Computed values

bare Si(100), with buckled dimers (p(2×2)) versus amorphous Si2N2O with 1.7 NH2, 3.4 OH and 3.4 NH per nm², initial uptake of PCl3 with no inhibitor, at 10 Pa precursor by transition-state theory on HSE06-D3(BJ)//r2SCAN+rVV10 (no better than guessing on published processes) (remark: r2SCAN+rVV10 missed its lab check on sticking probabilities; first steps on ideal surfaces, not a film's selectivity; one patch of a glass that a learned potential made; the slab has a lower form; this approach missed its lab check on selectivity; uptake on Si2N2O may be too high; uptake on bare Si may be too high) => log10 of the uptake rate on bare Si over that on Si2N2O (400 °C) 8.8, log10 of the uptake rate on bare Si over that on Si2N2O (500 °C) 8.2, log10 of the uptake rate on bare Si over that on Si2N2O (600 °C) 7.8